Simulation summary

* CaNi2Ga9 [P6/mmm]: DFT-r2SCAN elastic modulus c11 122 GPa, elastic modulus c12 94.7 GPa, elastic modulus c13 39.2 GPa, elastic modulus c33 125 GPa, elastic modulus c44 17.8 GPa
* lanthanum magnesium nitride La8MgN5 [C2/m]: DFT-r2SCAN volume dependence of the magnetic moment, ∂ln m/∂ln V 1.74, modulus of hydrostatic compression 58.0 GPa
* Ca5TiSn4(BO3)10 [P-1]: DFT-r2SCAN energy separation between the two highest valence bands 0.00 eV
* potassium strontium platinum oxide KSr3PtO6 [R-3c]: DFT-r2SCAN Curie transition temperature 134 K, mean-field critical temperature 183 K, paramagnetic Curie temperature θp 183 K, bandwidth of spin-wave excitations 189 meV
* MnRb2HCl6 [I4/mmm]: r2SCAN+U+rVV10 mean atomic volume 24.5 Å3/atom
* intermetallic Fe3Pd6Cu2 [C2/m]: DFT-r2SCAN minimum Pd–Cu interatomic distance 2.56 angstrom, minimum Fe–Pd interatomic distance 2.59 angstrom
* Y3Zn2Al [P-3m1]: DFT-r2SCAN average Bader volume per Y atom 17.7 Å^3, average Bader volume per Zn atom 26.9 Å^3, average Bader volume per Al atom 31.2 Å^3
* cesium scandium chloride CsScCl4 [Pbcn]: r2SCAN+rVV10 shifted to the HSE06 gap static refractive index n(0) 1.63, optical permittivity ε_opt 2.65, real refractive index (589 nm) 1.65, Δn(λ → ∞) 0.022, 589 nm birefringence 0.025, Abbe number Vd 35
* radium strontium scandium oxide Ra2SrSc2O6 [I4/mmm]: DFT-HSE06 computed band gap 4.03 eV
* cerium yttrium plutonium sulfide Ce2Y3PuS6 [C2/m]: DFT-r2SCAN DOS at EF with SOC 0.60 per eV per atom
* YSbO2S [P2_1/m]: DFT-r2SCAN mean atomic volume 17.9 Å3/atom
* rubidium cerium cadmium selenide Rb2Ce2CdSe6 [C2/m]: DFT-HSE06 computed direct band gap 1.95 eV, computed electronic band gap Eg with SOC included 1.81 eV
* Ac2GeCl2 [P-3m1]: r2SCAN+rVV10 me* (DOS) 1.0 m0, electron effective density of states (Nc) at 300 K 2.5e+19 per cm³, CB1–CB2 separation 2.05 eV, effective mass of holes 1.8 m0, hole DOS effective mass 6.7 m0, valence-band effective DOS at 300 K 4.4e+20 per cm³
* La4SbTeSe2 [Imma]: DFT-HSE06 computed electronic band gap Eg with SOC included 0.00 eV
* CaAg2Si2 [P4/nmm]: DFT-r2SCAN volumetric mass density 5.37 g cm⁻³
* La4CoAl [P21/m]: DFT-r2SCAN La 5d PDOS per atom integrated over occupied states 2.3, occupied La 5d band centre relative to EF -1.41 eV, La 4f PDOS per atom integrated over occupied states 0.2, occupied La 4f band centre relative to EF -1.13 eV, Co 3d PDOS per atom integrated over occupied states 7.9, occupied Co 3d band centre relative to EF -1.67 eV
* manganese tantalum sulfide MnTa4S10 [R3m]: r2SCAN+rVV10 unsigned on-site spin magnetic moment (Mn, w/ SOC) 2.97 Bohr magnetons, total spin magnetization with SOC 0.82 μB per formula unit
* Tb(HCO2)3 [R3m]: DFT-r2SCAN minimum H–C interatomic distance 1.10 angstrom, minimum C–O interatomic distance 1.25 angstrom, minimum Tb–O interatomic distance 2.37 angstrom
* Mg2TaMoO6 [P21/m]: r2SCAN+U average spin moment per Mo atom including induced moments 3 Bohr magnetons
* intermetallic MgZrAuIn [Pmmm]: DFT-r2SCAN optical absorption per unit volume of a small spherical particle in water between 400 and 700 nm 16 μm²/μm³, optical absorption per unit volume of a small spherical particle in water between 700 and 1350 nm 7.8 μm²/μm³
* ReCs2Cl5F [I4mm]: r2SCAN+rVV10 mean Bader charge on cesium atoms 0.88 e, mean Bader charge on rhenium atoms 1.95 e, mean Bader charge on chlorine atoms -0.60 e, mean Bader charge on fluorine atoms -0.70 e
* SrAlSi [P-6m2]: DFT-r2SCAN mean atomic volume 24.9 Å3/atom
* intermetallic MgNi2Sn2 [Pmmn]: DFT-r2SCAN minimum Ni–Sn interatomic distance 2.56 angstrom, minimum Mg–Ni interatomic distance 2.65 angstrom
* intermetallic Y4Sc3 [R-3]: DFT-r2SCAN average Bader volume per Y atom 26.8 Å^3, average Bader volume per Sc atom 33.3 Å^3